First-principles data

## Ta4CrW3N4 (space group I4mm), -1.5% biaxial strain in the (001) plane
v2-sregTM results
average DOS within approximately ±0.4 eV of the Fermi level: 0.282 states/eV per atom

## Ge5Se7 (space group C2/m), +3% uniaxial strain along [100], other dimensions held
WC results
remark: doubtful
average DOS within approximately ±0.4 eV of the Fermi level: 0.297 states/eV per atom

## Ca2LaIn9 (space group I4/mmm), I4/mmm order with 56% unlike pairs
r2SCAN+SOC results
average DOS within approximately ±0.4 eV of the Fermi level: 0.477 states/eV per atom

## barium palladium phosphide Ba2Pd3P3 (space group Immm)
r2SCAN meta-GGA results
average DOS within approximately ±0.4 eV of the Fermi level: 0.341 states/eV per atom